DFT results

Calculations on a neutral Si-on-Ta antisite in TiTaSi4 (space group F222) (48-atom cell, from the pure elements) with DFT-LDA (remark: doubtful: it includes the strain energy of another functional's geometry) yield a formation enthalpy of 4.49 eV.
Calculations on a neutral Ge-on-Sb antisite (next to 3 Sb and 3 Te) in GeSb2Se2Te2 (space group R3m) (28-atom cell, from the pure elements) with DFT-LDA (remark: doubtful: it includes the strain energy of another functional's geometry) yield a formation enthalpy of 0.35 eV.
Calculations on a neutral O vacancy (next to 2 Ga) in InGa2AlO6 (space group Cm) (30-atom cell, from the pure elements) with DFT (PBE) (remark: doubtful: it includes the strain energy of another functional's geometry) yield a formation enthalpy of 3.36 eV.
Calculations on a neutral hydrogen interstitial (H$_\text{i}$) in Y$_2$O$_3$ (space group R$\bar{3}$c) (30-atom cell, O-rich) with DFT-LDA (remark: doubtful: it includes the strain energy of another functional's geometry) yield a formation enthalpy of 1.87 eV.
Calculations on a neutral Zr vacancy (site 3 of 3) in HfZr3NbN5 (space group Cm) (30-atom cell, from the pure elements) with LAK (remark: doubtful: it includes the strain energy of another functional's geometry) yield a formation enthalpy of 1.35 eV.
With DFT (PBE), we obtain for a neutral Y-on-Nb antisite in YNbMo4 (space group F-43m) (24-atom cell, from the pure elements) (remark: doubtful: it includes the strain energy of another functional's geometry) a formation enthalpy of 0.59 eV.
Calculations on a neutral tin antisite on the gallium site (Sn$_\text{Ga}$) in SnGa$_2$Ag$_9$ (space group P$\bar{3}$) (36-atom cell, from the pure elements) with DFT (PBEsol) yield a formation enthalpy of 0.04 eV.
With MACE-MPA-0 (machine-learned potential), we obtain for a neutral N vacancy (next to 1 In and 5 Sc) in Sc3InN4 (space group Cmmm) (32-atom cell, from the pure elements) a formation enthalpy of 3.32 eV.
With PET-OMAD-S (machine-learned potential), we obtain for the neutral molybdenum vacancy (V$_\text{Mo}$) in MoNbS$_2$Se$_2$ (space group P$\bar{6}$m2) (24-atom cell, from the pure elements) (remark: doubtful: it includes the strain energy of another functional's geometry) a formation enthalpy of 5.23 eV.
Calculations on a neutral F interstitial in AlF3 (space group Pm-3m) (32-atom cell, F-rich) with DFT (PBE) (remark: doubtful: it includes the strain energy of another functional's geometry) yield a formation enthalpy of 1.70 eV.
With r2SCAN meta-GGA, we obtain for a neutral copper antisite on the aluminum site (Cu$_\text{Al}$) (next to 6 Al and 6 Cu) in CuAl$_2$ (space group C2/m) (36-atom cell, Al-rich) (remark: doubtful: it includes the strain energy of another functional's geometry) a formation enthalpy of 0.24 eV.
With PET-MAD-S 1.6 (machine-learned potential), we obtain for a neutral Zn vacancy in Pt2AgZn (space group Pmmm) (under +1% of biaxial strain in the (100) plane ({100} on the underlying tetragonal axes), 32-atom cell, from the pure elements) a formation enthalpy of 2.56 eV.
Calculations on the neutral lithium vacancy (V$_\text{Li}$) in LiNbO3-type TaLiO$_3$ (40-atom cell, from the pure elements) with optB88-vdW (remark: doubtful: it includes the strain energy of another functional's geometry) yield a formation enthalpy of 5.33 eV.
With rVV10, we obtain for the neutral gallium vacancy (V$_\text{Ga}$) (site 4 of 4) in Ga$_4$TeSe$_3$ (space group P3m1) (32-atom cell, from the pure elements) a formation enthalpy of 2.24 eV.
Calculations on the neutral antimony vacancy (V$_\text{Sb}$) (site 2 of 2) in In$_6$P$_3$AsSb$_2$ (space group P3m1) (36-atom cell, from the pure elements) with SevenNet-0 (machine-learned potential) yield a formation enthalpy of 1.17 eV.
Calculations on the neutral tellurium vacancy (V$_\text{Te}$) (next to 3 Ge and 3 Sc) in Sc$_2$Ge$_2$Te$_5$ (space group P$\bar{3}$m1) (36-atom cell, from the pure elements) with PET-OMAD-S (machine-learned potential) (remark: doubtful: it includes the strain energy of another functional's geometry) yield a formation enthalpy of 2.34 eV.